Simulation summary

Within r2SCAN, a F–Mg defect pair (F_O–Mg_Zn) in InGaZnO4 (indium gallium zinc oxide) [P2/m] (Ga and Zn arranged in rows, +1 charge state, oxygen site surrounded by 1 Zn at 1.98 Å and 3 In at 2.15–2.17 Å) is found to have a Bader charge of one O atom 2.2 Å from the defect center of -1.37 e, an avg. Bader charge (2 O sites, 2.3 Å from defect center) of -1.38 e, an avg. Bader charge (3 In sites, 3.0 Å from defect center) of 1.95 e, a Bader charge of one O atom 3.1 Å from the defect center of -1.35 e, an avg. Bader charge (2 O sites, 3.5 Å from defect center) of -1.29 e and a Bader charge of one O atom 3.6 Å from the defect center of -1.27 e.

Within r2SCAN+rVV10, the reaction [CHO2]* + Ru(EtCp)2 → EtCp* + [CHO2]Ru(EtCp) (Ru(EtCp)2 = bis(ethylcyclopentadienyl)ruthenium) at a full inhibitor layer of HCOOH (bound by HCOOH + OH* → CHO2* + H2O; 1.4 per nm²) on methylated a-SiO2 slab modeling SiOCH, bearing 2.8 Si-CH3 groups and 1.4 OH groups per nm² (lateral cell area: 1.45 nm²) (remark: not checked against measurements; one patch of a glass that a learned potential made; the slab may have a lower form) is found to have an energy change of reaction from isolated reactants to adsorbed products of 1.68 eV and a reaction energy from the separated reactants to the separated products of 2.72 eV.

The reaction Si3H8(g) → Si2H5* + SiH3* (dissociative adsorption) at the two atoms of the upper terrace's last dimer (bare Si and bare Si) on otherwise H-terminated Si(001)-(2×1) with rebonded SB steps (4.73 nm² slab cell) was studied in transition-state theory on r2SCAN+rVV10 (remark: this method missed its lab check on barriers), where its log10(k/s⁻¹) from the adsorbed state at 800 °C equals 9.9 and its log10(k/s⁻¹) from the adsorbed state at 1000 °C equals 10.3.

Re on the Hf site (Re_Hf) in monoclinic HfO2 [P21/c] (lowest-energy configuration for each charge state) was studied in HSE06 (remark: not checked against measurements), where its defect relaxation volume in charge state +1 at EF = E_VBM equals -5.4 Å^3 and its relaxation volume (charge state +1, electron reservoir at the CBM) equals -5.4 Å^3.

Within optB88-vdW//rev-vdW-DF2, *SiClF → *SiCl + *F on NiSi2(111) (Si-terminated) (remark: the same calculation in rev-vdW-DF2 missed its lab check) is found to have an activation barrier relative to the adsorbed reactant of 0.68 eV.

Within transition-state theory on r2SCAN+rVV10, (diisopropylamino)silane adsorbed on a full inhibitor layer of (dimethylamino)trimethylsilane (bound by SiMe3(NMe2) → SiC5H14N* + ½ H2; 2.0 per nm²), less one molecule per cell, on clean Mo(110) (A = 1.54 nm², P = 10 Pa) (remark: not checked against measurements; with estimated vibrations) is found to have a log10 θeq of the intact molecule at 250 °C, neglecting reactions of 0.0.

NEt3 adsorbed on amorphous Si2N2O with 1.7 NH2, 3.4 OH and 3.4 NH per nm² (coverage 0.85 per nm², intact) was studied in rev-vdW-DF2//r2SCAN+rVV10 (remark: not checked against measurements; one small patch, and a learned potential made the glass; the surface is metastable, as it has a lower form), where its Ead (negative values indicate attraction to the surface) equals -0.77 eV.

Within r2SCAN ΔSCF on r2SCAN+rVV10 geometries, a C atom (in C8H8O2Ru; bonded to 2 H and 2 C; one of 2 alike) of the adsorbed product of the step Ru(chd)(CO)3 → Ru(chd)(CO)2* + CO (chd = 1,3-cyclohexadiene) on NH2/NH-terminated β-Si3N4(0001) with 6.0 NH2 nm⁻² and 6.0 NH nm⁻² (coverage 0.67 × 10¹⁴ cm⁻²) (remark: its lab check passed, but had no case like this; the product may have lower forms) is found to have a C 1s BE (vs. E_vac of the adsorbate-free surface, one-point calibration to experiment) of 288.71 eV.

Within r2SCAN+rVV10 on r2SCAN geometries, an extra Ru atom in amorphous La2Si2O7 (charge +3, Fermi level at mid-gap, mean over cells' lowest sites) (remark: not checked against measurements; a learned potential made the glass; the glass settled further in some cells) is found to have a solution energy with respect to elemental bulk Ru of 3.39 eV and a solution energy relative to a free Ru atom of -3.28 eV.

one Fe atom on unsupported monolayer h-BN with a four-atom pore (one B and its three neighbours missing) (where the atom settles on the sheet) was studied in r2SCAN+rVV10 (remark: this method missed its lab check), where its out-of-plane distance from the center plane of the sheet equals 0.00 angstrom.

Within r2SCAN-D4//ωB97X-D3(BJ), the gas-phase dissociative ionization e⁻ + InF3(NCMe) → InF3 + MeCN⁺ + 2 e⁻ (NCMe: acetonitrile) (remark: not checked against measurements) is found to have a thermochemical threshold Eth(0 K) of 12.81 eV.

Within PBEsol, a single Ru adatom on Ru(0001) with Ta in a quarter of its top layer (remark: the same calculation in r2SCAN+rVV10 missed its lab check on metal adatoms; functionals disagree on its spin; the added element's arrangement is assumed) is found to have an energy change on adsorbing an isolated atom on the surface (negative if bound) of -6.567 eV.

gaseous AuF2⁺ (triplet, cation of: gold difluoride) was studied in ωB97X-D3(BJ), where its centre-to-ligand Au–F distance equals 1.838 angstrom and its angle between two Au–F bonds equals 180 degrees.

The reaction [C2H3O2]* + Ru(EtCp)2 → EtCp* + [C2H3O2]Ru(EtCp)* (Ru(EtCp)2 = bis(ethylcyclopentadienyl)ruthenium) at a full inhibitor layer of acetic acid (bound by AcOH + OH* → C2H3O2* + H2O; 5.4 per nm²) on amorphous Al2O3 film surface with an areal OH density of 7.2/nm² (lateral cell area: 1.11 nm²) was studied in ωB97M-V//r2SCAN+rVV10 (remark: not checked against measurements; from a constrained structure, not a true saddle; one patch of a glass that a learned potential made; the reference layer relaxed to a lower form; the slab has a lower form), where its apparent activation energy relative to the separated reactants equals 4.36 eV.

gaseous RuF4 (name: ruthenium tetrafluoride) was studied in binary-encounter-Bethe (BEB) theory on Hartree-Fock orbitals with an ωB97M-V threshold (remark: not checked against measurements; Hartree-Fock's electronic state may differ from DFT's), where its electron-impact ionization rate constant (Maxwellian EEDF, Te = 2 eV) equals 2.3e-17 m³/s, its electron-impact ionization rate constant (Maxwellian EEDF, Te = 3 eV) equals 3.3e-16 m³/s, its electron-impact ionization rate constant (Maxwellian EEDF, Te = 5 eV) equals 3.6e-15 m³/s and its electron-impact ionization rate constant (Maxwellian EEDF, Te = 10 eV) equals 2.9e-14 m³/s.

Within r2SCAN, a native Ga interstitial (Ga_i) in cubic GaP (lowest-energy configuration for each charge state) (remark: not checked against measurements) is found to have a defect relaxation volume in charge state +3 at EF = E_VBM of 24.7 Å^3, a relaxation volume (charge state +3, electron reservoir at the CBM) of 15.5 Å^3, a dE_f/dε_∥ ((001) biaxial strain, tension positive, charge state +3, EF = E_VBM) of -155 meV/% and a dE_f/dε (uniaxial stress ∥ [110], tensile ε > 0, q = +3, EF = E_VBM) of -76 meV/%.

Within r2SCAN + T-matrix, Gd on the Ga site (Gd_Ga) in zinc-blende GaAs [F-43m] (charge state q = 0) (remark: not checked against measurements) is found to have a resonance frequency for phonon scattering of 1.3 THz.

Oxygen on the nitrogen site at the (10-10) inversion domain boundary (IDB*) in GaN (gallium nitride) [P63mc] (defect charge of +1) was studied in PBEsol on r2SCAN geometries (remark: not checked against measurements), where its E_seg at the site nearest the fault plane, negative for binding equals -0.189 eV.

Within r2SCAN-D4/SMD//B3LYP-D4, HF attack on an Al(OH)2(H2O)-NHAl(OH)2(H2O) cluster representing AlN with Al–N bond rupture in aqueous medium (3 additional explicit H₂O, etchant at 1 mol L⁻¹, path starting with binding of the new group at the metal center) (remark: this method missed its lab check; includes the metal's uptake of water; the metal may hold too few waters; forms with a further bridge, which can be much lower, were left out) is found to have a ΔG of the reactant complex vs. separated reactants (25 °C) of -20.0 kJ/mol, a Gibbs free energy of the first transition state (Al-F bond formation and H transfer) relative to the separated reactants at 25 °C of 1.1 kJ/mol, a G_rel of the intermediate after coordination of a new non-water ligand to the metal and before bond cleavage (25 °C, reference: separated reactants) of -50.6 kJ/mol, a ΔG‡(TS2) with respect to the separated reactants for Al–N bond scission at 25 °C of -2.7 kJ/mol and a ΔG of the product complex vs. separated reactants (25 °C) of -85.6 kJ/mol.

Within LAK + Landauer transport, the CsCl-type RhAl(110) / 4 atomic planes of hcp Ru(0001) / CsCl-type RhAl(110) junction (listed bottom to top, 5:10:5 surface-cell match, strain ≤ 3.3%, close-packed rows parallel) (remark: the same calculation in r2SCAN missed its lab check on sharp joins of pure metals; an idealized interface) is found to have an AR of 4.20 fΩ m², a mean electron reflectance of 62.0 % and a conductance per area from the Landauer formula of 0.1474 ×10¹⁵ S/m².

near-interfacial oxygen vacancy in the Al2O3/Ge(001) system (Ge(001)/a-Al2O3, lower interface (#2), 3.4 Å into the Al2O3, bonded to 3 Al) was studied in r2SCAN (remark: one site in one model; a nearby site is lower; a lower state of another sort isn't counted; includes a wider rearrangement of the stack; not converged with the cell's size; a lower structure may be missing; the same calculation in HSE06 missed its lab check), where its effective correlation energy U (negative for negative-U behavior), charge state +1 equals -0.19 eV.

Within rev-vdW-DF2, C2H2/γ-TiAl(110) (Al-terminated) (remark: this method missed its lab check on binding energies) is found to have an adsorption free energy in the harmonic approximation at 200 °C and 10 Pa of -1.43 eV, an adsorption free energy in the harmonic approximation at 300 °C and 10 Pa of -1.17 eV and an adsorption free energy in the harmonic approximation at 400 °C and 10 Pa of -0.92 eV.

The [11-2]-oriented open step edge on the (111) face of Ir [Fm-3m] (1 ML high, unreconstructed) was studied in PBEsol (remark: the same calculation in r2SCAN+rVV10 missed its lab check), where its step-edge energy per unit length normalised by that of the close-packed B-type edge (triangular microfacet) equals 1.26 and its line energy of an isolated step (extrapolated from terraces 5.4 to 13.6 Å wide) equals 295.9 meV/Å.

Within r2SCAN, a Ga atom (bonded to 4 O; 2.45 Å from the defect) at interstitial H (charge -1; as a hydroxyl; nearest metals Ga at 2.5 Å, Zn at 2.8 Å, In at 2.9 Å, Ga at 3.0 Å and Zn at 3.3 Å) in amorphous In-Ga-Zn oxide (In:Ga:Zn = 1:1:2) (remark: such values missed their lab check; a learned potential made the glass; metals trap two of the electrons, and in HSE06 such forms are almost never as stable as charge +1; includes a lasting rearrangement of the glass) is found to have a ⁷¹Ga quadrupole coupling constant (C_Q) of -16.1 MHz and a quadrupolar asymmetry of 0.35.